First-principles data

DFT (PBEsol) predicts that the (0001) surface of hcp Co (P63/mmc) (13.9 Å film) (remark: doubtful) has a magnetocrystalline anisotropy energy per unit film area (positive for an easy axis) of 0.459 mJ/m².

DFT-LDA predicts that Co3 Fe2(0001) (R3̄m) (4.0-Å-thick slab) (remark: doubtful) has a magnetocrystalline anisotropy energy per unit film area (positive for an easy axis) of 0.657 mJ/m².